Calculations on a neutral native O interstitial (O_i) in Ge2 Hf1 O8 Zr1 (I-4, tetragonal) (24-atom cell, chemical potentials of the pure elements) with DFT (PBE) yield a formation energy of 2.30 eV.

Calculations on the neutral C vacancy (V_C) (site 2 of 3) in C3 Hf1 N1 Zr3 (R3m, rhombohedral) (32-atom cell, chemical potentials of the pure elements) with DFT (PBEsol) yield a formation energy of 1.52 eV.

With DFT (PBE), we obtain for the neutral Si vacancy (V_Si) (site 2 of 3) in Ge1 Si3 Ti3 Zr1 (Pm, monoclinic) (32-atom cell, chemical potentials of the pure elements) a formation energy of 2.64 eV.

Calculations on the neutral Al vacancy (V_Al) (site 2 of 2) in Al2 O6 Pb1 Sn1 (R3, rhombohedral) (40-atom cell, chemical potentials of the pure elements) with SevenNet-0 (machine-learned potential) yield a formation energy of 6.72 eV.

With DFT (PBE), we obtain for the neutral Si vacancy (V_Si) (next to 3 Ge and 1 Si) in Ge1 Si3 (P3m1, trigonal) ((0001) biaxial strain ε = -1.5%, 36-atom cell, Si-rich limit) a formation energy of 2.27 eV.

With MACE-MPA-0 (machine-learned potential), we obtain for the neutral Mg vacancy (V_Mg) (site 3 of 4) in Cd1 Mg4 Se5 (Cm, monoclinic) (30-atom cell, chemical potentials of the pure elements) a formation energy of 4.16 eV.

Calculations on the neutral N vacancy (V_N) in C1 N1 Ta1 W1 (Pmm2, orthorhombic) (32-atom cell, chemical potentials of the pure elements) with SevenNet-l3i5 (machine-learned potential) yield a formation energy of 2.09 eV.

Calculations on a neutral Te-on-S antisite (Te_S) in S1 Te1 Zn2 (P3m1, trigonal) (36-atom cell, chemical potentials of the pure elements) with DFT (PBEsol) (remark: doubtful) yield a formation energy of 0.68 eV.

With DFT (r2SCAN), we obtain for a neutral H interstitial in WC-type NbN (P-6m2) (under -0.8% of biaxial strain in the (0001) plane, 36-atom cell, N-rich) a formation energy of 0.84 eV.

Calculations on the neutral Se vacancy (V_Se) in Ga3 In1 S3 Se1 (P3m1, trigonal) (32-atom cell, chemical potentials of the pure elements) with PBE+D3(BJ)-ATM+SOC yield a formation energy of 2.61 eV.

With PET-OMat-S (machine-learned potential), we obtain for a neutral Se-on-S antisite (Se_S) in Ge2 S1 Se1 (Pmn21, orthorhombic) (32-atom cell, chemical potentials of the pure elements) (remark: doubtful: it includes the strain energy of another functional's geometry) a formation energy of 0.09 eV.

Calculations on the neutral Al vacancy (V_Al) (site 2 of 3) in Al3 In1 O6 (R3, rhombohedral) (40-atom cell, chemical potentials of the pure elements) with DFT (PBEsol) yield a formation energy of 11.97 eV.